First-principles data

crystal; symmetry; method; remark; E_f [eV per atom]
orthorhombic Co3Mn2Si; Cmmm; vdW-DF2; doubtful: it includes the strain energy of another functional's geometry; -0.13
trigonal Ga2ZnPd2Y; P-3m1; HSE; doubtful: it includes the strain energy of another functional's geometry; -0.80